First-principles data

According to PET-OMat-S+D3(BJ) (machine-learned potential), W2S3Se (Pmn21) has a V/N of 18.2 Å3/atom. According to PET-OMAD-S (machine-learned potential), the (100) surface plane of α-zirconium monosilicide (6.9 Å thick film) has a surface energy γ of 2.38 J m⁻². According to MACE-MPA-0 (machine-learned potential), a neutral H interstitial defect in MgCd$_{5}$S$_{3}$Se$_{3}$ (P3m1, No. 156) (pure-element reservoirs, 36-atom supercell) has a ΔE$_{f}$ of 0.94 eV. According to PBE+D3(BJ), an ultrathin sheet of CaH$_{4}$CdO$_{4}$ (P2/m, No. 10) (3 layers thick) has a cleavage energy E$_{cl}$ of 0.50 J m⁻².